DFT results

Compound, Space group, Case, Method, Remark, Result
Sr₂NbO₄, "I4/mmm, no. 139", -, r2SCAN+rVV10, -, volume 14.5 Å³/atom
Si₁₂C₁₁, "C222, no. 21", -, HSE06, -, calculated E_gap 1.59 eV
NaTlTa₂O₇, "Imma, no. 74", (0 1 0)-oriented surface, band alignment in G0W0 (on r2SCAN's bands), a learned potential puts a cut that couldn't be used 0.23 J/m² lower, G₀W₀ ionisation potential (IP) 8.08 eV; one-shot GW electron affinity at the most stable facet 5.30 eV
nickel dichromate, "Cmcm, no. 63", (0 1 0)-oriented surface, "HSE06, with the vacuum from r2SCAN+rVV10", -, HSE06 electron affinity of the most stable surface 6.02 eV